Simulation summary

Task: estimate the rev-vdW-DF2 result for AlH2Cp adsorbed on Al/Ir-terminated IrAl(110) (remark: a bond is so stretched that an adsorbate may be little more than its pieces).
Answer: minimum bond length from adsorbed-species aluminum to surface iridium 2.47 angstrom, d_min(Al_ads-Al_surf) 2.60 angstrom, minimum bond length from adsorbed-species carbon to surface iridium 2.22 angstrom, minimum bond length from adsorbed-species carbon to surface aluminum 2.31 angstrom, minimum bond length from adsorbed-species hydrogen to surface iridium 1.65 angstrom and longest C–C bond in the adsorbed species 1.52 angstrom